Calculated properties

Calculations on the point defect Cu_{Y} in cubic Y2O3 (space group Ia-3, #206) (charge 0, spin 1, on the Y site with 6 O at a mean 2.28 Å, about S6 symmetry, nucleus: Cu with 6 O at 2.13 Å, part of the defect and with the most spin) with r2SCAN on HSE06 geometries (remark: transition-metal guests' couplings missed their lab check; much of the isotropic part may be the PAW potential's error; the orbital term is left out, and may be large) yield a ⁶³Cu isotropic hyperfine constant of -255 MHz.
Calculations on the point defect Cu_{La} in hexagonal La2O3 (charge +2, spin 1, about C1 symmetry, nucleus: Cu with 4 O at 1.84 to 1.88 Å and 2 La at 3.21 to 3.22 Å, part of the defect, 3.66 Å from the atom with the most spin) with PBEsol on HSE06 geometries (remark: transition-metal guests' couplings missed their lab check; a lower, rearranged state exists) yield a ⁶³Cu isotropic hyperfine constant of -5.77 MHz and an axial hyperfine parameter b of copper-63 (A∥ = a_iso + 2b) of 2.31 MHz.
Calculations on the Cu_{i}–Si_{Hf} complex in monoclinic HfO2 (space group P2_1/c, #14) (charge +2, spin 1/2, about C1 symmetry, nucleus: Cu with 5 O at 1.91 to 2.24 Å, 1 Si at 2.52 Å and 1 Hf at 2.74 Å, part of the defect and with the most spin) with PBEsol on HSE06 geometries (remark: transition-metal guests' couplings missed their lab check; much of the isotropic part may be the PAW potential's error; the orbital term is left out, and may be large) yield a ⁶³Cu isotropic hyperfine constant of -203 MHz.